Simulation summary

derived from VASP (r2SCAN) and from the RPA on formation and cohesion (on r2SCAN's orbitals) run on Li4PdAl3 (P-4m2) finished: discrepancy in energy of formation between the random-phase approximation and the exchange-correlation functional = 0.004 eV per atom
r2SCAN+U run on MgCoO2 (P4/mmm) finished: E_form = -2.15 eV per atom